Simulation summary

Compound & Symmetry & Method & Unit cell dimension a [Å] & Unit-cell parameter c [Å] \\
\hline
tetragonal Al2Rh4FeMg & P4/mmm & PBEsol & 4.225 & 5.990 \\